Simulation summary

Compound & Space group & Theory & Bulk modulus [GPa] \\
\hline
Hf$_4$Sb$_3$Te$_5$ & Pmm2 & r2SCAN & 77 \\
Pr$_8$YGa intermetallic & P4/mmm & r2SCAN & 35 \\
calcium nickel silicide (CaNi$_2$Si$_2$) & I4/mmm & r²SCAN+rVV10 & 118 \\
LiTiPdIn intermetallic & F$\bar{4}$3m & r2SCAN & 115 \\